Computed values

[r2SCAN+rVV10] Ta_6 cluster on the clean Ti-terminated TiN(111) surface, lowest-energy structure found, unreacted with the surface (remark: this method missed its lab check; a larger cell may hold a lower, longer shape; the program warned about an electronic state; the slab's magnetism may be an artefact): binding energy per atom relative to isolated adatoms (positive = bound) = 1.07 eV, detachment energy of one atom to an isolated adatom = 1.74 eV
[DFT (PBEsol)] Mo2/H-Si(110), with one H on every top Si atom, energetically lowest form found, including reactive binding to the surface (remark: the same calculation in r2SCAN+rVV10 missed its lab check; it reacts with the surface, and a lower structure may well be missing): binding energy per atom relative to isolated adatoms (positive = bound) = 0.08 eV, ΔE per atom relative to bulk metal = 2.36 eV, binding energy per atom relative to free atoms (positive = bound) = 4.76 eV
[rev-vdW-DF2] Rh_n (n = 3) on an α-cristobalite SiO2(101) slab with 4.9 surface Si-H bonds per nm², energetically lowest form found, including reactive binding to the surface (remark: the same calculation in r2SCAN+rVV10 missed its lab check; it reacts with the surface, and a lower structure may well be missing): binding energy per atom relative to isolated adatoms (positive = bound) = 1.16 eV, ΔE per atom relative to bulk metal = 2.18 eV, binding energy per atom relative to free atoms (positive = bound) = 3.94 eV